DFT results

Calculations on the recoil ejection of HfCl3 from the surface of chlorinated HfO₂(1̄11) (monoclinic) with 2.3 terminal Cl and 6.9 bridging Cl per square nanometre (kick along the outward normal to the group HfCl3 as a whole with ligands that it shared with its neighbours, which has 4 Hf-O and 5 Cl-Hf bonds to the surface and whose Hf lies 2.16 Å below the highest atom, 1.31 nm² cell at 0 K) with r2SCAN+rVV10 on r2SCAN geometries (remark: not checked against measurements) yield an energy to remove a neutral HfCl₃ fragment to infinity without any relaxation of 16.21 eV.